Within DD-PBE0 on HSE06 geometries, substitutional titanium on the magnesium site paired with a vacancy on the magnesium sublattice in magnesia in Fm-3m, No. 225 (charge +2, spin 1, about C2v symmetry, nucleus: Mg with 6 O at 2.06 to 2.13 Å, 2.13 Å from the atom with the most spin) (remark: HSE06, which gave the structure, may spread the hole too far) is found to have a quadrupole coupling eQVzz/h of ²⁵Mg of -3.12 MHz and a net spin on the atom (in its Voronoi cell) of -0.008 electrons.
Within PBEsol on HSE06 geometries, Mg on Si's site next to vanadium (V, which isn't a vacancy) on Si's site in 4H-SiC in P63mc (4H polytype, charge 0, spin 1/2, on the hexagonal site of Si and the quasi-cubic site of Si, about C1 symmetry, nucleus: Mg with 4 C at 2.06 to 2.16 Å, part of the defect, 2.16 Å from the atom with the most spin) is found to have a quadrupole coupling eQVzz/h of ²⁵Mg of -10.9 MHz and a net spin on the atom (in its Voronoi cell) of 0.046 electrons.
Within PBEsol on HSE06 geometries, a substitutional aluminum dopant paired with a substitutional magnesium dopant in carbon in Fd-3m, No. 227 (charge +1, spin 1, about C3v symmetry, nucleus: Mg with 6 C at 1.99 to 2.25 Å and 1 Al at 2.12 Å, part of the defect, 1.99 Å from the atom with the most spin) is found to have a quadrupole coupling eQVzz/h of ²⁵Mg of -8.06 MHz and a net spin on the atom (in its Voronoi cell) of 0.100 electrons.